Simulation summary

- vacant O site near the boundary between non-crystalline Al2O3 and non-crystalline InGa3Zn2O8, 2.6 Å into the amorphous InGa3Zn2O8 from interface 1, total charge 0, reaction: the O vacancy + H2 → 2 H on its cations: HISS (remark: one path at one site in one model; not checked against measurements) forward barrier height 1.16 eV, Ea,rev 1.47 eV, energy change of the reaction (products minus reactants) -0.31 eV
- α-quartz SiO2, substitutional Be impurity at the Si site: DFT-HSE06 (remark: this charge state isn't settled) shortest Be–O separation, defect charge -1 1.55 Å, off-center displacement of Be (charge state -1) 0.20 Å
- appearance of H⁺ from gaseous CHFCl under electron impact (co-products: CFCl + 2 e⁻): PBE0-D3(BJ)//ωB97X-D3(BJ) (remark: not checked against measurements) thermochemical onset at 0 K 17.02 eV
- Al-terminated γ-TiAl(110) with one Al atom replaced by Si at a depth of 2.7 Å, indices given with respect to the four-atom unit cell: r²SCAN+rVV10 on rescaled rev-vdW-DF2 geometries (remark: the same calculation in rev-vdW-DF2 missed its lab check on pure metals; the slab may have a lower magnetic state) Si-for-Al substitution energy vs. solid silicon and aluminum -0.29 eV, energy of the impurity at this site relative to the same kind of site 5.5 Å deep (negative means more stable here) 0.08 eV
- the reaction CHCHCHCHCHCH* → CHCHCHCHCHC* + H* on Ni(111): rev-vdW-DF2 (remark: not checked against measurements) ΔrE for separately adsorbed species -0.02 eV
- amorphous-phase InGaZnO4, In atom (with a share of the trapped electrons; neighbours O at 2.13, 2.13, 2.15 and 2.34 Å; nearest metal In at 2.92 Å; 5.3 Å from the defect) at interstitial H (charge -1; as a hydroxyl; nearest metals Zn at 2.4 Å, Ga at 2.6 Å, In at 2.6 Å, In at 2.9 Å and Zn at 3.2 Å): DFT-r2SCAN (remark: such values missed their lab check, which had only other elements; a learned potential made the glass; it may ionize in a larger cell; metals trap two of the electrons, and in HSE06 such forms are almost never as stable as charge +1; includes a lasting rearrangement of the glass) C_Q (e²qQ/h) of ¹¹⁵In -134 MHz, EFG asymmetry parameter η 0.44
- clean Cu(111), ordered monolayer of the thiol C11H22S (R-SH → RS* + ½ H2, R = undec-10-enyl), packing density 5.21 molecules/nm², 2 per supercell: BEEF-vdW on rev-vdW-DF2 geometries (remark: not checked against measurements) Φ_bare 4.99 eV
- the reaction Mo(C2H5)Cl3* + H* → MoCl3* + C2H6* on Mo(110): harmonic transition-state theory on rev-vdW-DF2 (remark: this method missed its lab check on barriers; a bond is so stretched that an adsorbate may be little more than its pieces; further bonds break past the saddle) log10 of the forward rate coefficient in s⁻¹ per surface site at 200 °C, for unit coverages of the reactants 2.9, log10 of the forward rate coefficient in s⁻¹ per surface site at 300 °C, for unit coverages of the reactants 4.8, log10 of the forward rate coefficient in s⁻¹ per surface site at 400 °C, for unit coverages of the reactants 6.2
- carbon-doped germanium (Fd-3m) with a substitutional dopant concentration of 6.8×10²⁰ cm⁻³ (1.56 at.%), periodically repeated neutral dopants, lattice constants fixed at the undoped r2SCAN values, no SOC, L-point conduction band edge: DFT-r2SCAN (remark: not checked against measurements; the doped cell is a semimetal) VBM energy of the doped crystal relative to the pristine VBM, after alignment at the host cores -0.021 eV, VBM spectral weight 96 %, proportion of the VBM wavefunction residing on C 1.3 %, conduction-band shift ΔEc relative to the undoped crystal, aligned at the host cores -0.090 eV, spectral weight retained by the conduction band edge 94 %, C character of the CBM 1.2 %
- amorphous Al2O3 with 7.2 OH/nm², reaction Mo(C6H6)2 → Mo(C6H6)* + C6H6 at a full inhibitor layer of bis(dimethylamino)dimethylsilane (bound by SiMe2(NMe2)2 + H* → SiC4H12N* + C2H7N; 1.8 per nm²), 1.11 nm² supercell: HSE06-D3(BJ)//r²SCAN+rVV10 (remark: not checked against measurements; from a constrained structure, not a true saddle; one patch of a glass that a learned potential made; the slab has a lower form) energy barrier with respect to the adsorbed state 1.78 eV
- amorphous-phase Ga2O3, Ga atom (bonded to 5 O; 3.47 Å from the defect) at an O vacancy holding one H (charge +1; as H on metal; the missing O was bonded to 4 Ga; nearest metals Ga at 1.8 Å, Ga at 2.1 Å, Ga at 2.2 Å, Ga at 2.3 Å and Ga at 3.4 Å): DFT-r2SCAN (remark: such values missed their lab check; a learned potential made the glass) ⁷¹Ga quadrupole coupling C_Q (eQV_zz/h) 9.9 MHz, EFG asymmetry parameter η 0.74
- CrB4 (Immm), r2SCAN-relaxed structure, a < b < c: LAK (remark: the lattice has imaginary phonons at 295 K in one or more functionals) areal ballistic conductance for transport normal to the (111) plane 0.181 ×10¹⁵ S/m²
- β-Si3N4 (P63/m), substitutional Pt impurity at the Si site, charge -3, spin 1/2, about C1 symmetry, nucleus: N with 2 Si at 1.66 to 1.67 Å and 1 Pt at 2.16 Å, 2.16 Å from the atom with the most spin: r²SCAN on HSE06 geometries (remark: in a test radical the isotropic part was over 25% off the all-electron value) ¹⁴N isotropic hyperfine coupling constant 66.8 MHz, axial part b of the ¹⁴N hyperfine interaction (A∥ = a_iso + 2b) 9.23 MHz
- N dangling bond bonded to three Ga, close to the interface of Si3N4 on polar Al0.25Ga0.75N faces, 1.0 Å inside Al0.25Ga0.75N from interface 2, Si3N4/Al0.25Ga0.75N on the (000-1) N face: DFT-r2SCAN (remark: one site in one model; shallow levels aren't counted) equilibrium charge state with EF = E_VBM of Al0.25Ga0.75N 0.00 e, q (EF at Al0.25Ga0.75N CBM) -1 e
- gaseous As(NMe2)3, name: tris(dimethylamino)arsine: ωB97M-V without VV10//ωB97X-D3(BJ) (remark: not checked against measurements) orientationally averaged static electronic polarizability 20.1 Å^3
- a shorted capacitor of polar (Pca21) Hf0.5Zr0.5O2 (111) between Ir(111) electrodes, 6 cation planes thick, ordered alloy, fcc Ir strained to fit the film, abrupt single-domain model, polarization counted from cubic fluorite, at the interface that the polarization points away from: r²SCAN+rVV10 (remark: not checked against measurements) surface density of contacts between the film's Zr and the electrode's Ir 13.3 per nm², d_min(Zr_film–Ir_electrode) 3.06 Å, mean contact distance d(Zr_film–Ir_electrode) 3.39 Å
- amorphous In-Ga-Zn oxide (In:Ga:Zn = 1:3:6), O atom (neighbours Zn at 1.88 Å (which has 3 O), Zn at 1.97 Å (4 O), Zn at 1.99 Å (4 O), In at 2.25 Å (6 O); 3.62 Å from the defect) at an O vacancy holding one H (charge -1; as H on metal; the missing O was bonded to 1 In and 2 Zn; nearest metals Zn at 1.8 Å, In at 2.1 Å, Zn at 2.8 Å, Zn at 2.8 Å and Zn at 3.0 Å): DFT-r2SCAN (remark: such values missed their lab check; a learned potential made the glass; it may ionize in a larger cell; metals trap two of the electrons, and in HSE06 such forms are almost never as stable as charge +1) electric quadrupole coupling constant C_Q of the O-17 nucleus -1.61 MHz, EFG asymmetry parameter η 0.88
- reaction Mo(N(CH3)2)4* → Mo(CH3NCH2)(N(CH3)2)3* + H* on Si-terminated hexagonal MoSi2(10-11): RPBE//rev-vdW-DF2 (remark: the barrier may be too low, as DFT didn't follow the whole path; the reactant is unbound in this method, so this means little) forward barrier Ea,fwd, referenced to the adsorbed reactant 0.69 eV
- Σ17 [001] symmetric tilt boundary with (530) boundary planes in CsCl-type NiAl: DFT-r2SCAN (remark: not checked against measurements) separation energy 3.06 J/m²
- SiC (P63mc), (4,3) stacking fault on (0001), 6H polytype, Zhdanov notation read towards the Si face: HSE06 on r²SCAN geometries (remark: not checked against measurements) planar fault energy 2.1 mJ/m²
- wurtzite GaN (P63mc), F on N's site next to a vacancy of Ga, net spin 1 μB at charge 0 and 0 μB at charge -1: DFT-r2SCAN (remark: from an extrapolated curve; such barriers missed their lab check, and real ones can be far lower) classical barrier for hole capture at charge state -1 (configuration-coordinate diagram) 0.59 eV
- Si, Sb at a substitutional site adjacent to H in an interstitial position, minimum-energy configuration at every charge state: DFT-r2SCAN lowest principal value of the force dipole tensor at defect charge q = 0 (positive when it dilates the crystal) 7.7 eV, median of the three elastic dipole tensor eigenvalues for the defect with charge 0 (positive when the crystal tends to expand) 7.7 eV, largest eigenvalue of the defect force-dipole tensor at charge 0 (positive when the defect expands the lattice) 9.2 eV
- vitreous TiO2, one H2 molecule, at the bottleneck of one simulation cell, within a ring of 5 Ti and 5 O, centered 1.83 Å from the nearest atom of the unperturbed glass, shortest contact H···O 1.97 Å: rev-vdW-DF2 on r²SCAN+rVV10 geometries (remark: not checked against measurements; a learned potential made the glass; for the intact gas, which may also react with the glass) permeation barrier (highest point on the lowest-barrier path through the glass, relative to the free gas) 1.58 eV, migration barrier from the lowest-energy site to the highest saddle point on the most favorable path through the glass 1.33 eV
- vacant O site near the boundary between non-crystalline Al2O3 and non-crystalline In3GaZn2O8, a-In3GaZn2O8 side, 2.6 Å from interface 1, local coordination 3 In + 1 Zn: DFT-r2SCAN (remark: one site in one model; shallow levels aren't counted; the defect moves or rebonds away from this site; a lower structure may be missing) Fermi-level-independent charge state in the band gap of amorphous In3GaZn2O8 2 e